DFT results

| compound | system | method | remark | result |
|---|---|---|---|---|
| hydroxylated rutile SnO$_2$(110) with 4.7 terminal and 4.7 bridging OH groups per nm² | reaction O-H* + In(acac)3 → O-In(acac)2* + Hacac (first ligand exchange), cell cross-section 1.29 nm² parallel to the surface | rev-vdW-DF2//r2SCAN+rVV10 | r2SCAN+rVV10 missed its lab check on barriers; sensitive to the slab's thickness; the saddle may be that of another motion | overall activation energy, largest rise from any state to a later one, with desorption included 0.71 eV |
| amorphous InZnO_x (In/Zn = 1/3) | Zn atom (bonded to 6 O at 2.08 to 2.41 Å), defect-free, melt-quenched sample 5 | r2SCAN meta-GGA | such values missed their lab check; a learned potential made the glass | ⁶⁷Zn quadrupole coupling constant (C_Q) 12.8 MHz; EFG asymmetry parameter η 0.32 |
| amorphous InGaO_x (In/Ga = 1/2) | Ga atom (bonded to 4 O; 3.54 Å from the defect) at an O vacancy holding one H (charge +1; as H on metal; the missing O was bonded to 3 Ga; nearest metals Ga at 1.6 Å, Ga at 2.8 Å, Ga at 2.9 Å, In at 3.1 Å and Ga at 3.5 Å) | HSE06 on r2SCAN geometries | such values missed their lab check; a learned potential made the glass; the sign means little, as η is near 1 | quadrupole interaction constant C_Q of the ⁷¹Ga nucleus -17.4 MHz |
| amorphous Ga2O3 | O atom (bonded to 2 Ga; 3.13 Å from the defect) at an O vacancy holding one H (charge -1; as H on metal; the missing O was bonded to 3 Ga; nearest metals Ga at 1.5 Å, Ga at 1.8 Å, Ga at 2.2 Å, Ga at 3.3 Å and Ga at 3.4 Å) | HSE06 on r2SCAN geometries | such values missed their lab check; a learned potential made the glass; metals trap two of the electrons | ¹⁷O C_Q 5.76 MHz |
| Hf$_{0.5}$Zr$_{0.5}$O$_2$ in the monoclinic P21/c phase with cation-site fractions of 3.12% Al and 3.12% Gd and a compensating O-site vacancy fraction of 1.56% | stress-free, Hf$_{15}$Zr$_{15}$AlGdO$_{63}$ SQS supercell, one configuration | r2SCAN+rVV10 | - | average Bader charge per Al atom 2.59 e; average Bader charge per Hf atom 2.72 e; average Bader charge per Zr atom 2.68 e; average Bader charge per Gd atom 2.20 e; average Bader charge per O atom -1.36 e |
| interstitial O near the interfaces of the Si(001)/SiO$_2$/Hf$_{0.5}$Zr$_{0.5}$O$_2$ stack | in amorphous SiO$_2$, 0.9 Å from interface 1 (SiO$_2$ on the top Si(001) surface), bonded to 2 Si for q = +1 and 2 Si for q = -2 | HSE06 hybrid DFT | one site in one model; a metastable level; its rebonding leaves an atom further out short of a bond; the defect moves or rebonds away from this site; not converged with the cell's size; this method missed its lab check | trap energy E$_T$ − E$_V$ for the 0/-1 transition, referenced to the Si valence band 0.74 eV; separation of the Si conduction-band bottom from the 0/-1 charge-state transition level, E$_{CBM}$ − ε 0.38 eV; (0/-1) charge transition level above the a-SiO$_2$ VBM 4.64 eV; E$_{CBM}$(a-SiO$_2$) − ε(0/-1) 2.83 eV; (0/-1) charge transition level above the a-Hf$_{0.5}$Zr$_{0.5}$O$_2$ VBM 3.85 eV; E$_{CBM}$(a-Hf$_{0.5}$Zr$_{0.5}$O$_2$) − ε(0/-1) 1.46 eV |
| near-interfacial V_O defect with one N atom added, a-La$_2$O$_3$ on a-HfO$_2$ | 0.5 Å deep in a-HfO$_2$, measured from interface 1 | r2SCAN meta-GGA | one site in one model; a metastable level in HSE06; includes a wider rearrangement of the stack; the same calculation in HSE06 missed its lab check | (+3/+2) charge transition level above the a-La$_2$O$_3$ VBM 1.53 eV; (+2/+1) charge transition level above the a-La$_2$O$_3$ VBM 0.55 eV; (+1/0) charge transition level above the a-La$_2$O$_3$ VBM 1.30 eV |
| an O vacancy with added H near the interface of amorphous Al2O3 on amorphous SiO2 | 1.2 Å into the amorphous Al2O3 from interface 2 | r2SCAN meta-GGA | one site in one model; shallow levels aren't counted; the passivant doesn't stay bonded at the defect; includes a wider rearrangement of the stack | stable defect charge at E$_F$ − E$_V$ = 0, with E$_V$ that of a-Al$_2$O$_3$ 3 e; thermodynamically stable charge state for E$_F$ at the a-Al$_2$O$_3$ CBM -1 e |
| (110) surface of GaAs with one OH group bonded to each outermost gallium and one hydrogen atom to each outermost arsenic | band of the O-H stretch of OH bonded to Ga (the lower in wavenumber of 2 such; one mode per cell) at the reacting site after the step O-H* + SiMe3(NMe2) → O-SiMe3* + HNMe2, cell covering 1.4 square nanometres | DFT (PBEsol) | the product may have lower forms | harm. freq. 3490 cm-1 |
| a shorted capacitor of polar (Pca21) Hf0.5Zr0.5O2 (001) between RuAl(110) electrodes | 8 cation planes thick, ordered alloy, CsCl-type RuAl strained to fit the film, abrupt single-domain model, polarization counted from cubic fluorite, with 1/2 N added for each outermost cation at its top interface, at the top electrode | spin-polarized r2SCAN+rVV10 on geometries relaxed without spin | the same calculation in r2SCAN+rVV10 missed its lab check; includes any change in the interface's bonding | Δφ$_{Bn}$ on switching P from pointing toward the electrode to pointing away from it 0.37 eV |
| Si(100)-(2×1):Cl with one Cl per dimer atom | etch step (*Si)2(*SiCl)SiCl + ClF(g) → (*Si)2SiClF + *SiCl2 (ClF breaking the Si-Si dimer bond), computational cell spanning 1.18 nm² in the surface plane | HSE06-D3(BJ)//r2SCAN+rVV10 | its k-points omit Γ, so the gap may be too wide | computed electronic gap of the starting thin slab model, counting surface states 1.95 eV; highest occupied level of the slab relative to the vacuum level before reaction -6.55 eV; LUMO level of the slab before the etch step (E$_{vac}$ = 0) -4.60 eV; computed band gap of the thin slab at the transition state, including surface states 1.86 eV |
| adsorbed MoCl$_4$ on Mo(321) with preadsorbed H at 10.8 atoms/nm² | 1.11 nm² of surface per periodic cell | rev-vdW-DF2 | this method missed its lab check on clean surfaces; an adsorbed state may be short-lived; it may split as it lands | E$_{ads}$ (negative if bound) -4.81 eV; ΔE$_{ads}$ relative to the clean surface (positive = weaker adsorption) 1.15 eV |